Calculated properties

O at the Σ3 symmetric tilt boundary with (112) boundary plane and [1$\bar{1}$0] tilt axis in fcc Ir, substitutional at the most open Ir site, one solute per 0.72 nm² by r2SCAN meta-GGA (remark: this method missed its lab check) => E$_{seg}$ vs. substitutional solute in bulk Ir (E$_{seg}$ < 0: segregation favored) -0.52 eV